With r2SCAN meta-GGA, we obtain for Sc2Pt2Al3Ge [Cm] an imaginary part of the interband dielectric function at 0.5 eV of 27, an imaginary part of the interband dielectric function at 0.75 eV of 24, an imaginary part of the interband dielectric function at 1 eV of 23, an imaginary part of the interband dielectric function at 1.25 eV of 26, an imaginary part of the interband dielectric function at 1.5 eV of 31 and an imaginary part of the interband dielectric function at 2 eV of 22.
Calculations on trigonal TlNiRuCl6 [P312] with r2SCAN+U+rVV10 shifted to the HSE06 gap yield a refractive index for 589 nm light polarised normal to the c axis of 2.27 and a real part of the refractive index for E ∥ c at 589 nm of 2.37.
Calculations on tetragonal Ce2Sc2Si2C [I4/mmm] with r2SCAN meta-GGA yield a V_zz(Sc) of -10.5 ×10²¹ V/m², an electric field gradient asymmetry η at the scandium nucleus of 0.02, an unsigned quadrupole coupling constant (QCC) of Sc of 56.0 MHz, a highest-frequency Sc NQR line of 12.0 MHz, a V_zz(Si) of -0.29 ×10²¹ V/m² and an electric field gradient asymmetry η at the silicon nucleus of 0.00.
Calculations on NaBiW2O8 [I-4] with r2SCAN meta-GGA yield a VB1–VB2 splitting of 0.79 eV.